A sheet of TaS2 (two layers, turned 180°, S over a hollow) was studied in optB86b-vdW, where its electronic DOS in a window of about ±0.2 eV centered on the Fermi energy equals 0.745 states/eV per atom.